First-principles data

When Zn substituting for Pd in BaPd3Ga2 in P6/mmm (1 in 18) is calculated with r²SCAN+SOC, the density of states within about 0.4 eV of the Fermi level is 0.374 states/eV per atom. When a neutral Sr antisite on the Ti site (Sr_Ti) in trigonal Sr3TaTi2O9 in P-3m1, trigonal (45-atom cell, from the pure elements) is calculated with rev-vdW-DF2 (remark: doubtful: it includes the strain energy of another functional's geometry), the formation energy is 4.2 eV. When the (010) surface of In2SnTeO8 in Cmmm (3.5 Å film) is calculated with hybrid DFT (HSE06), the surface energy is 0.7 J/m². When a neutral vacant O site (Va_O) (5-fold site) in cubic Cd6SnO8 in Fm-3m, cubic (30-atom cell, from the pure elements) is calculated with DFT-PBEsol, the formation energy is 3.3 eV. We ran DFT (r2SCAN) on the (010) face of monoclinic Au6Ag5Sn in C2/m, monoclinic (4.4 Å film) and found that its mean distance to the nearest neighbour is 2.846 Å, its distance between the film's outermost nuclei is 2.882 Å and its shortest distance between two atoms is 2.810 Å. When monoclinic AuTlBr4 in C2/m, monoclinic is calculated with SG4, the electron effective mass is 0.65 electron masses. We ran DFT-PBEsol on cubic SrGeS3 in Pm-3m, cubic and found that its density of states within about 0.4 eV of the Fermi level is 0.479 states/eV per atom, its shear modulus (Hill average) is 33.75 GPa, its Young's modulus (Hill average) is 87.14 GPa, its elastic constant C11 is 133.5 GPa, its elastic constant C12 is 37.54 GPa and its elastic constant C44 is 26.58 GPa. We ran MACE-MPA-0 (machine-learned potential) on orthorhombic ordered PdNiSn0.25Ge0.75 in Fmm2, orthorhombic and found that its shear modulus (Hill average) is 29.11 GPa, its Young's modulus (Hill average) is 81.96 GPa, its highest zone-centre vibration of the computed cell is 287.5 cm⁻¹, its energy of mixing from PdNiSn and PdNiGe in the P21/m structure is 21.81 meV/atom, its Poisson's ratio (Hill average) is 0.407 and its longitudinal speed of sound in a polycrystal is 4.440 km/s.